First-principles data

| Compound | Symmetry | Theory | Mean distance from the Ba site to its first shell of neighbours [Å] |
|---|---|---|---|
| Ba4ZnCdAs4 | Cm | DFT-PBEsol | 3.316 |